Calculated properties

| Crystal | Symmetry | Method | Result |
|---|---|---|---|
| tetragonal Rb4AgBr5 (rubidium silver bromide) | I4, No. 79 | r²SCAN+rVV10 | E_form -1.63 eV per atom |
| AlPS4 | P21/c | r²SCAN+rVV10 | average QTAIM charge of Al 2.34 e; average QTAIM charge of P 1.49 e; average QTAIM charge of S -0.96 e |
| hexagonal NaTl (sodium thallide) | P6_3/mmc, No. 194 | r2SCAN | unscreened plasma frequency 2.15 eV; rms band velocity at the Fermi level 5.22 ×10⁵ m/s; electrical resistivity times electron MFP 59.5 ×10⁻¹⁶ Ω m²; lowest Drude plasma frequency 0.88 eV; largest intraband plasma frequency 2.56 eV; best-axis ρλ 42.2 ×10⁻¹⁶ Ω m² |
| tetragonal intermetallic Zr2MoCo | P4/mmm, No. 123 | r2SCAN | bulk modulus K 140 GPa |
| Ag6ZnAl2 | C2/c | r2SCAN | minimum Ag–Zn interatomic distance 2.66 angstrom; minimum Ag–Al interatomic distance 2.70 angstrom |
| monoclinic BaMn(PO4)2 | C2/m, No. 12 | r²SCAN+U | E_form -2.63 eV per atom |
| orthorhombic Sr2GaSi (strontium gallium silicide) | Amm2, No. 38 | r2SCAN | interband ε2 at 3 eV 12; interband ε2 at 5 eV 5.9 |
| EuFe4Al8 | I4/mmm | r2SCAN | density of electronic states at εF 0.57 per eV per atom |